Simulation summary

Mg6GaBi in Amm2 | r²SCAN | ε2^inter(0.5 eV): 114 | ε2^inter(0.75 eV): 103 | ε2^inter(1 eV): 82 | ε2^inter(1.25 eV): 56 | ε2^inter(1.5 eV): 42 | ε2^inter(2 eV): 23
V4MnRu in P4/mmm | r²SCAN | ε2^inter(0.5 eV): 89 | ε2^inter(0.75 eV): 69 | ε2^inter(1 eV): 55 | ε2^inter(1.25 eV): 36 | ε2^inter(1.5 eV): 33 | ε2^inter(2 eV): 35
Ni3Pt2 in I4/mmm | r²SCAN | ε2^inter(3 eV): 11 | ε2^inter(5 eV): 5.3
Mg5Pd2 in P6_3/mmc | r²SCAN | ε2^inter(0.5 eV): 115 | ε2^inter(0.75 eV): 58 | ε2^inter(1 eV): 35 | ε2^inter(1.25 eV): 22 | ε2^inter(1.5 eV): 18 | ε2^inter(2 eV): 12
La2PdAg3Sn4 in P-4m2 | r²SCAN | ε2^inter(0.5 eV): 62 | ε2^inter(0.75 eV): 33 | ε2^inter(1 eV): 22 | ε2^inter(1.25 eV): 24 | ε2^inter(1.5 eV): 18 | ε2^inter(2 eV): 17
SmCoGa4 in Cmcm | r²SCAN | ε2^inter(3 eV): 19 | ε2^inter(5 eV): 9.2
Y2CSb in P6_3/mmc | r²SCAN | ε2^inter(0.5 eV): 17 | ε2^inter(0.75 eV): 15 | ε2^inter(1 eV): 9.3 | ε2^inter(1.25 eV): 14 | ε2^inter(1.5 eV): 15 | ε2^inter(2 eV): 12
Ti3NbN in Pm-3m | r²SCAN | ε2^inter(3 eV): 19 | ε2^inter(5 eV): 7.3
Ca3Ag4In4 in Immm | r²SCAN | ε2^inter(3 eV): 9.4 | ε2^inter(5 eV): 3.8
Ti2Ta3W2 in C2/m | r²SCAN | ε2^inter(0.5 eV): 103 | ε2^inter(0.75 eV): 58 | ε2^inter(1 eV): 41 | ε2^inter(1.25 eV): 31 | ε2^inter(1.5 eV): 23 | ε2^inter(2 eV): 18
La3Pt2Ga9 in Immm | r²SCAN | ε2^inter(3 eV): 14 | ε2^inter(5 eV): 9.7
Y3Ni7B2 in R-3m | r²SCAN | ε2^inter(0.5 eV): 65 | ε2^inter(0.75 eV): 36 | ε2^inter(1 eV): 44 | ε2^inter(1.25 eV): 31 | ε2^inter(1.5 eV): 24 | ε2^inter(2 eV): 19
Ca5Au2In in I4/mcm | r²SCAN | ε2^inter(0.5 eV): 78 | ε2^inter(0.75 eV): 41 | ε2^inter(1 eV): 30 | ε2^inter(1.25 eV): 26 | ε2^inter(1.5 eV): 19 | ε2^inter(2 eV): 11
BaPt3Ag2 in P6/mmm | r²SCAN | ε2^inter(3 eV): 12 | ε2^inter(5 eV): 4.7
Nb2WB2 in P4/mbm | r²SCAN | ε2^inter(3 eV): 20 | ε2^inter(5 eV): 14
La2Ir4Ga3Sn in P-4m2 | r²SCAN | ε2^inter(3 eV): 15 | ε2^inter(5 eV): 7.1